DFT results

With SevenNet-0+D3(BJ) (machine-learned potential), we obtain for a 2D slab of HfLi₂Br₆ in P3̄1m (2 layers) a cleavage energy E_cl of 0.2 J/m². Calculations on the (010) surface of Ta3O7F in Cmmm (10.7 Å film) with LDA yield an ionization energy of 5.8 eV. Calculations on a sodium-for-tin substitution (NaSn) in LiNbO3-type zinc metastannate in R3c (1 in 8) with GGA-PBEsol yield a total spin magnetic moment of the cell of 3 μB and a maximum atom-resolved spin moment of 0.212 μB. With GGA-PBEsol, we obtain for a (110)-oriented surface of Sn₂CaS₃ in I4/mmm (5.7 Å film) a conduction band minimum below the vacuum level of 2.6 eV.